{"formula": "La2ZnSnO6", "sg": "P21/c", "xc": "HSE06", "theoretical Eg^dir [eV]": 4.70, "theoretical E_gap with SO coupling [eV]": 4.69}
{"formula": "BrNaO₂", "sg": "#14", "xc": "HSE06", "theoretical Eg^dir [eV]": 3.67}
{"formula": "F₄ITl", "sg": "#12", "xc": "HSE06", "theoretical Eg^dir [eV]": 4.17, "crystallographic density Dx [g cm⁻³]": 4.84, "energy relative to competing phases [meV/atom]": 23}
{"formula": "K₃O₄V", "sg": "#31", "xc": "HSE06", "theoretical Eg^dir [eV]": 5.40}
{"formula": "ILuO", "sg": "#129", "xc": "optB86b-vdW", "theoretical Eg^dir [eV]": 3.44}
{"formula": "F₆GaK₂Li", "sg": "#123", "xc": "HSE06", "theoretical Eg^dir [eV]": 7.47}
{"formula": "Bi₂Li₃PdY", "sg": "#160", "xc": "HSE06", "theoretical Eg^dir [eV]": 0.51}
{"formula": "Li₂O₃Pb", "sg": "#12", "xc": "HSE06", "theoretical Eg^dir [eV]": 3.11}
{"formula": "Ag2CrO4", "sg": "Fddd", "xc": "HSE06", "theoretical Eg^dir [eV]": 1.57}
{"formula": "BaGaH₅", "sg": "#18", "xc": "HSE06", "theoretical Eg^dir [eV]": 3.19}
{"formula": "ZnGeTe2", "sg": "P3m1", "xc": "HSE06", "theoretical Eg^dir [eV]": 1.92}
{"formula": "Tl2Ba2O5", "sg": "Pnma", "xc": "HSE06", "theoretical Eg^dir [eV]": 1.24, "theoretical E_gap with SO coupling [eV]": 1.25}
{"formula": "Ag₃CsS₄Ti", "sg": "#215", "xc": "HSE06", "theoretical Eg^dir [eV]": 3.16}
{"formula": "RbS₂Tl", "sg": "#140", "xc": "HSE06", "theoretical Eg^dir [eV]": 2.37}
{"formula": "double perovskite Ba₂InO₆Ta", "xc": "HSE06", "theoretical Eg^dir [eV]": 5.97, "crystallographic density Dx [g cm⁻³]": 7.77, "energy relative to competing phases [meV/atom]": -65}
{"formula": "Bi₂O₆Te", "sg": "#64", "xc": "HSE06", "theoretical Eg^dir [eV]": 2.97, "theoretical E_gap with SO coupling [eV]": 2.91, "crystallographic density Dx [g cm⁻³]": 8.84, "energy relative to competing phases [meV/atom]": 6}
{"formula": "Bi₂KO₆Sc", "sg": "#146", "xc": "HSE06", "theoretical Eg^dir [eV]": 3.20}
{"formula": "CaSe₄Y₂", "sg": "#10", "xc": "HSE06", "theoretical Eg^dir [eV]": 1.93}
{"formula": "CsRbAu2", "sg": "R-3m", "xc": "r²SCAN+rVV10", "theoretical Eg^dir [eV]": 2.24}
{"formula": "SbSr₃Te₃Y", "sg": "#123", "xc": "HSE06", "theoretical Eg^dir [eV]": 0.71}
{"formula": "NaO₃Ta", "sg": "#161", "xc": "HSE06", "theoretical Eg^dir [eV]": 4.44, "experiment": "NaO3Ta (orthorhombic perovskite, Pnma): band gap = 4.0 eV"}
{"formula": "RbS₂Y", "sg": "#166", "xc": "HSE06", "theoretical Eg^dir [eV]": 4.02}
{"formula": "wurtzite PoZn", "xc": "r²SCAN+rVV10", "theoretical Eg^dir [eV]": 0.19}
{"formula": "AuNa₂P", "sg": "#63", "xc": "HSE06", "theoretical Eg^dir [eV]": 0.83}
{"formula": "CuS₈Sb₅", "sg": "#2", "xc": "HSE06", "theoretical Eg^dir [eV]": 1.75, "theoretical E_gap with SO coupling [eV]": 1.47}
{"formula": "ClFGe", "sg": "#19", "xc": "HSE06", "theoretical Eg^dir [eV]": 4.93}
{"formula": "CuGeLaTe₃", "sg": "#63", "xc": "HSE06", "theoretical Eg^dir [eV]": 1.31}
{"formula": "O₆Se₂Ti", "sg": "#143", "xc": "HSE06", "theoretical Eg^dir [eV]": 4.30}
{"formula": "BeF₆RbY", "sg": "#11", "xc": "r²SCAN", "theoretical Eg^dir [eV]": 8.51}
{"formula": "Al₂Bi₂Cs₂O₇", "sg": "#164", "xc": "HSE06", "theoretical Eg^dir [eV]": 4.81, "crystallographic density Dx [g cm⁻³]": 5.33, "energy relative to competing phases [meV/atom]": -33}
{"formula": "HLi₃S", "sg": "#221", "xc": "HSE06", "theoretical Eg^dir [eV]": 5.75}
{"formula": "Ca₂I₂Po", "sg": "#166", "xc": "HSE06+D3", "theoretical Eg^dir [eV]": 3.79, "crystallographic density Dx [g cm⁻³]": 5.00, "energy relative to competing phases [meV/atom]": 9}